With r²SCAN, we obtain for Ge1 N4 Si1 Zn2 (Pc) (remark: doubtful: it includes the strain energy of another functional's geometry) an energy of mixing from ZnGeN2 and ZnSiN2 in the Pna21 structure of 2.957 meV/atom.